Calculated properties

- rhombohedral PZT 50/50 in R3m, #160, substitutional calcium on the titanium site (Ca_Ti): DFT (r2SCAN) (remark: this charge state isn't settled) r_min(Ca–O), charge state q = +2 2.18 angstrom, displacement of Ca from the lattice site in charge state +2 0.04 angstrom, r_min(Ca–O), charge state q = -1 2.21 angstrom, displacement of Ca from the lattice site in charge state -1 0.03 angstrom, r_min(Ca–O), charge state q = -2 2.20 angstrom, displacement of Ca from the lattice site in charge state -2 0.01 angstrom
- Aurivillius-phase SrBi2Ta2O9 in Cmc21, Ca on Sr's site: DD-RSH-CAM r_min(Ca–O), charge state q = 0 2.45 angstrom, displacement of Ca from the lattice site in charge state 0 0.11 angstrom